Calculated properties

[Y(OH)4(H2O)2]- in aqueous media (distorted octahedron, spin multiplicity 1) was studied in B3LYP-D4/C-PCM with no outer waters, where its r(O–H) for the most positive H equals 0.969 angstrom, its zero-point energy equals 243.0 kJ mol⁻¹ and its coordination number of yttrium equals 6.

Within B3LYP-D4/C-PCM with no outer waters, aqueous [In(OH)(H2O)5]²⁺ (octahedral, singlet) is found to have a r(O–H) for the most positive H of 0.973 angstrom, a zero-point energy of 356.5 kJ mol⁻¹ and a coordination number of indium of 6.

Within B3LYP-D4/C-PCM with no outer waters, aqueous [CoF2(OH)(H2O)]⁻ (tetrahedral, quartet) is found to have a r(O–H) for the most positive H of 0.972 angstrom, a zero-point energy of 102.5 kJ mol⁻¹ and a coordination number of cobalt of 4.

[Hf(C2H4NO2)(OH)5]²⁻(aq) (pentagonal bipyramidal, singlet, ligand bound by 1 amine N and 1 carboxyl O; ligand, in any protonation state: glycinate) was studied in B3LYP-D4/C-PCM with no outer waters, where its r(O–H) for the most positive H equals 0.966 angstrom, its zero-point energy equals 346.2 kJ mol⁻¹ and its coordination number of hafnium equals 7.

the water-solvated [Cu(NO3)2(H2O)4] complex (octahedral, doublet, ligand bound by 2 O; ligand, in any protonation state: nitrate) was studied in B3LYP-D4/C-PCM with no outer waters, where its r(O–H) for the most positive H equals 0.972 angstrom, its zero-point energy equals 340.9 kJ mol⁻¹ and its coordination number of copper equals 6.

Within B3LYP-D4/C-PCM with no outer waters, [Mn(NH2OH)(OH)(H2O)4]⁺ in aqueous solution (octahedral, sextet, ligand bound by 1 amine N, protonated at O on N; ligand, in any protonation state: hydroxylamine) is found to have a r(O–H) for the most positive H of 0.971 angstrom, a zero-point energy of 392.5 kJ mol⁻¹ and a coordination number of manganese of 6.

[GeCl(OH)4]- in aqueous media (singlet, trigonal-bipyramidal structure) was studied in B3LYP-D4/C-PCM with no outer waters, where its r(O–H) for the most positive H equals 0.972 angstrom, its zero-point energy equals 145.3 kJ mol⁻¹ and its coordination number of germanium equals 5.

[Mn(HO2)(H2O)5]⁺ in aqueous solution (octahedral, sextet, ligand bound by 1 O, protonated at O; ligand, in any protonation state: peroxide) was studied in B3LYP-D4/C-PCM with no outer waters, where its r(O–H) for the most positive H equals 0.971 angstrom, its zero-point energy equals 356.3 kJ mol⁻¹ and its coordination number of manganese equals 6.

[Pd(C6H4N3)(H2O)3]⁺ in aqueous solution (square planar, singlet, ligand bound by 1 ring N; ligand, in any protonation state: benzotriazole) was studied in B3LYP-D4/C-PCM with no outer waters, where its r(O–H) for the most positive H equals 0.974 angstrom, its zero-point energy equals 455.2 kJ mol⁻¹ and its coordination number of palladium equals 4.

Within B3LYP-D4/C-PCM with no outer waters, aqueous [Co(OH)(H2O)5]²⁺ (octahedral, singlet) is found to have a r(O–H) for the most positive H of 0.975 angstrom, a zero-point energy of 376.0 kJ mol⁻¹ and a coordination number of cobalt of 6.

Within B3LYP-D4/C-PCM with no outer waters, the water-solvated [PbCl2(H2O)] complex (trigonal-pyramidal geometry, singlet state) is found to have a r(O–H) for the most positive H of 0.972 angstrom, a zero-point energy of 66.1 kJ mol⁻¹ and a coordination number of lead of 3.

Within B3LYP-D4/C-PCM with no outer waters, aqueous-phase [Fe(C4H5O6)(H2O)4]2+ (octahedral, sextet, ligand bound by 1 alcohol OH and 1 carboxyl O, protonated at alcohol O, carboxyl O and coordinated alcohol O; ligand, in any protonation state: L-tartrate) is found to have a r(O–H) for the most positive H of 0.973 angstrom, a zero-point energy of 537.4 kJ mol⁻¹ and a coordination number of iron of 6.

Within B3LYP-D4/C-PCM with no outer waters, [As(HO2)3(OH)3]- in aqueous media (octahedral, singlet, ligand bound by 3 O, protonated at O ×3; ligand, in any protonation state: peroxide) is found to have a r(O–H) for the most positive H of 0.975 angstrom, a zero-point energy of 248.8 kJ mol⁻¹ and a coordination number of arsenic of 6.

aqueous [MoOF5(OH)]³⁻ (pentagonal bipyramidal, doublet) was studied in B3LYP-D4/C-PCM with no outer waters, where its r(O–H) for the most positive H equals 0.971 angstrom, its zero-point energy equals 65.9 kJ mol⁻¹ and its coordination number of molybdenum equals 7.

the water-solvated [WOF3(H2O)2] complex (spin-1/2, in a distorted octahedral environment) was studied in B3LYP-D4/C-PCM with no outer waters, where its r(O–H) for the most positive H equals 0.974 angstrom, its zero-point energy equals 152.8 kJ mol⁻¹ and its coordination number of tungsten equals 6.

aqueous [Ag(H2O)5]⁺ (trigonal bipyramidal, singlet) was studied in B3LYP-D4/C-PCM with no outer waters (remark: a structure keeps a stray imaginary mode), where its r(O–H) for the most positive H equals 0.970 angstrom, its zero-point energy equals 302.8 kJ mol⁻¹, its symmetric Ag–L stretch frequency (harmonic) equals 212 cm-1 and its coordination number of silver equals 5.

the water-solvated [Zr(CO3)(OH)2(H2O)3] complex (pentagonal bipyramidal, singlet, ligand bound by 2 O; ligand, in any protonation state: carbonate) was studied in B3LYP-D4/C-PCM with no outer waters, where its r(O–H) for the most positive H equals 0.971 angstrom, its zero-point energy equals 299.3 kJ mol⁻¹ and its coordination number of zirconium equals 7.

Within B3LYP-D4/C-PCM with no outer waters, the water-solvated [Ru(C6H6NO6)(H2O)2] complex (octahedral, doublet, ligand bound by 1 amine N and 3 carboxyl O; ligand, in any protonation state: nitrilotriacetate) is found to have a r(O–H) for the most positive H of 0.973 angstrom, a zero-point energy of 485.1 kJ mol⁻¹ and a coordination number of ruthenium of 6.

aqueous-phase [Al(C5H7O2)(H2O)4]2+ (octahedral, singlet, ligand bound by 2 carbonyl O; ligand, in any protonation state: acetylacetonate) was studied in B3LYP-D4/C-PCM with no outer waters, where its r(O–H) for the most positive H equals 0.972 angstrom, its zero-point energy equals 562.8 kJ mol⁻¹ and its coordination number of aluminum equals 6.

the water-solvated [Zn(C2H2O2S)(H2O)4] complex (octahedral, singlet, ligand bound by 1 carboxyl O and 1 thiol S; ligand, in any protonation state: thioglycolate) was studied in B3LYP-D4/C-PCM with no outer waters, where its r(O–H) for the most positive H equals 0.971 angstrom, its zero-point energy equals 361.9 kJ mol⁻¹ and its coordination number of zinc equals 6.

aqueous [Hf(HO2)2(O2)(OH)2]²⁻ (distorted pentagonal bipyramidal, singlet, ligand bound by 4 O and 1 OH, protonated at O and coordinated O; ligand, in any protonation state: peroxide) was studied in B3LYP-D4/C-PCM with no outer waters, where its r(O–H) for the most positive H equals 0.975 angstrom, its zero-point energy equals 163.0 kJ mol⁻¹ and its coordination number of hafnium equals 7.

aqueous [SbF5(H2O)] (octahedral, singlet) was studied in B3LYP-D4/C-PCM with no outer waters, where its r(O–H) for the most positive H equals 0.980 angstrom, its zero-point energy equals 93.9 kJ mol⁻¹ and its coordination number of antimony equals 6.

[WO2(OH)(H2O)3]⁺ in aqueous solution (distorted octahedron, spin multiplicity 1) was studied in B3LYP-D4/C-PCM with no outer waters, where its r(O–H) for the most positive H equals 0.974 angstrom, its zero-point energy equals 247.4 kJ mol⁻¹ and its coordination number of tungsten equals 6.

[Pb(H3SiO4)(H2O)3]⁺ in aqueous solution (distorted seesaw, singlet, ligand bound by 1 O, protonated at O ×3; ligand, in any protonation state: silicate) was studied in B3LYP-D4/C-PCM with no outer waters, where its r(O–H) for the most positive H equals 0.969 angstrom, its zero-point energy equals 313.8 kJ mol⁻¹ and its coordination number of lead equals 4.

C2H2O4 in an aqueous medium (singlet, protonated at carboxyl O ×2; ligand, in any protonation state: oxalate) was studied in B3LYP-D4/C-PCM with no outer waters, where its r(O–H) for the most positive H equals 0.978 angstrom and its zero-point energy equals 126.8 kJ mol⁻¹.

Within B3LYP-D4/C-PCM with no outer waters, aqueous [Fe(C3H4N2)(H2O)5]²⁺ (octahedral, quintet, ligand bound by 1 ring N, protonated at ring N; ligand, in any protonation state: imidazole) is found to have a r(O–H) for the most positive H of 0.971 angstrom, a zero-point energy of 509.0 kJ mol⁻¹ and a coordination number of iron of 6.

aqueous-phase [CoF(H2O)5]2+ (octahedral structure, 2S + 1 = 1) was studied in B3LYP-D4/C-PCM with no outer waters, where its r(O–H) for the most positive H equals 0.976 angstrom, its zero-point energy equals 350.0 kJ mol⁻¹ and its coordination number of cobalt equals 6.

aqueous [Ni(C2H2N3)(H2O)5]⁺ (octahedral, triplet, ligand bound by 1 ring N; ligand, in any protonation state: 1,2,4-triazole) was studied in B3LYP-D4/C-PCM with no outer waters, where its r(O–H) for the most positive H equals 0.971 angstrom, its zero-point energy equals 453.4 kJ mol⁻¹ and its coordination number of nickel equals 6.

Within B3LYP-D4/C-PCM with no outer waters, aqueous [Pb(C5H7O2)(H2O)3]⁺ (roughly square pyramidal, singlet, ligand bound by 2 carbonyl O; ligand, in any protonation state: acetylacetonate) is found to have a r(O–H) for the most positive H of 0.971 angstrom, a zero-point energy of 475.6 kJ mol⁻¹ and a coordination number of lead of 5.

Within B3LYP-D4/C-PCM with no outer waters, [Cd(C2H2N3)(H2O)5]⁺ in aqueous solution (octahedral, singlet, ligand bound by 1 ring N; ligand, in any protonation state: 1,2,4-triazole) is found to have a r(O–H) for the most positive H of 0.971 angstrom, a zero-point energy of 442.8 kJ mol⁻¹ and a coordination number of cadmium of 6.

Within B3LYP-D4/C-PCM with no outer waters, the water-solvated [Ta(C5HF6O2)(OH)4] complex (distorted octahedral, singlet, ligand bound by 2 carbonyl O; ligand, in any protonation state: hexafluoroacetylacetonate) is found to have a r(O–H) for the most positive H of 0.970 angstrom, a zero-point energy of 305.3 kJ mol⁻¹ and a coordination number of tantalum of 6.

aqueous [Zn(C2O4)(OH)(H2O)2]⁻ (distorted trigonal bipyramidal, singlet, ligand bound by 2 carboxyl O; ligand, in any protonation state: oxalate) was studied in B3LYP-D4/C-PCM with no outer waters, where its r(O–H) for the most positive H equals 0.971 angstrom, its zero-point energy equals 226.7 kJ mol⁻¹ and its coordination number of zinc equals 5.